Compound; Space group; Case; Theory; Remark; Result
aluminum on the gallium site near the Al2O3/GaN(0001) interface; -; 6.1 Å deep in GaN from interface 1, the Ga-polar (0001) face of GaN in contact with Al2O3, 4-fold N coordinated; TASK; "one site in one model; shallow levels aren't counted"; charge state with the lowest formation energy at every Fermi level in the GaN gap 0.00 e
otherwise hydrogen-terminated Ge(001) 2x1 surface; -; "reaction SiH2CH3* + H* → SiH2* + CH4(g) (elimination from an adsorbed fragment; the group's CH3 leaves with the other site's H) at neighbouring atoms of two dimers in one row (Ge-SiH2CH3 and Ge-H), surface cell area 2.56 nm²"; rev-vdW-DF2//r²SCAN+rVV10; "not checked against measurements; a lower path may exist; a spin crossing wasn't calculated; a state with two lone dangling bonds may have a lower, spin-polarized form; other bonds change too; the path's product lies well above the lowest"; ΔE‡_rev (adsorbed products) 1.31 eV
amorphous oxide of In and Ga in the atomic ratio 1:1; -; "O atom (bonded to 3 In and 1 Ga; 2.46 Å from the defect) at an O vacancy holding one H (charge -1; as H on metal; the missing O was bonded to 1 In and 2 Ga; nearest metals Ga at 1.6 Å, Ga at 1.6 Å, In at 2.3 Å, In at 3.4 Å and Ga at 3.6 Å)"; r²SCAN; "such values missed their lab check; a learned potential made the glass; metals trap two of the electrons, and in HSE06 such forms are almost never as stable as charge +1"; "¹⁷O quadrupolar coupling constant C_Q -3.04 MHz; η (EFG) 0.80"
beta-Ga2O3; C2/m; nearest-neighbor Ti_{Ga}–Be_{Ga} pair, charge +1, spin 1/2, on the Ga site with 4 O at a mean 1.84 Å and the Ga site with 6 O at a mean 2.00 Å, about Cs symmetry, nucleus: Ti with 6 O at 1.87 to 2.10 Å, part of the defect, 3.51 Å from the atom with the most spin; PBEsol on HSE06 geometries; not checked against measurements; ⁴⁷Ti quadrupolar coupling constant 20.6 MHz
first transition state in the aqueous cleavage of the Si-C bond of Si(OH)3-CH2Si(OH)3 (a cluster model of SiC or SiCO) by HF2⁻; -; "3 further explicit waters, etchant at 1 mol/L, associative path; at this point: Si-F forms"; B3LYP-D4/C-PCM; -; "d(Si–C) for the bond to the leaving group 1.860 angstrom; imaginary frequency magnitude 166 1/cm; length of the partially formed Si-F bond 2.272 angstrom; entering group–reaction centre–leaving group angle 86 deg"
SiGe:Se (F-43m, N_Se = 3.7×10²⁰ cm⁻³, 1.56% of Si sites); -; ordered alloy host, periodically repeated neutral impurities of -43m point symmetry, r2SCAN lattice of the dopant-free host, spin-orbit coupling not included; HSE06 on r²SCAN geometries; "not checked against measurements; its carriers are neither clearly free nor bound; the conduction band edge is ill-defined"; "dopant-induced shift of the lowest CBM sublevel -0.300 eV; spectral weight of the lowest CBM-derived level 26 %; shift of the second-lowest split CBM level upon doping 0.024 eV; spectral weight of the first excited sublevel of the split conduction band minimum (CBM) 54 %; doping-induced shift of the third-lowest sublevel of the split conduction band edge 0.154 eV; spectral weight of the third-lowest level into which the conduction band edge splits 19 %"
amorphous oxide of In and Ga in the atomic ratio 1:5; -; "O atom (bonded to 1 In and 2 Ga; 2.94 Å from the defect) at an O vacancy (charge +2; the missing O was bonded to 3 Ga; nearest metals Ga at 1.6 Å, Ga at 2.4 Å, Ga at 3.1 Å, In at 3.3 Å and Ga at 3.6 Å)"; HSE06 on r²SCAN geometries; "such values missed their lab check; a learned potential made the glass; includes a lasting rearrangement of the glass"; ¹⁷O quadrupolar coupling constant C_Q 6.41 MHz
cleavage of the Si-N bond in Si(NH2)(OH)2-NH2 (Si3N4 cluster model) by aqueous HF in the presence of H3PO4; -; associative route in 1 M pre-associated etchant with 3 extra explicit solvent waters; ωB97M-V/SMD//B3LYP-D4; this method missed its lab check; "electronic energy of the pre-reaction complex with respect to the separated reactants -81.5 kJ/mol; electronic energy of the first saddle point (Si–O bond formation) measured from the separated reactants -72.8 kJ/mol; ΔE_elec of the first intermediate (adduct) vs. separated reactants -158.9 kJ/mol; electronic energy of the second transition state relative to the separated reactants (Si-F forms and 2 H transfers) -110.7 kJ/mol; Eel(INT2, adduct) − Eel(separated reactants) -187.4 kJ/mol; electronic energy ΔE of the third TS (rupture of the Si–O bond) measured from the isolated reactants -131.0 kJ/mol"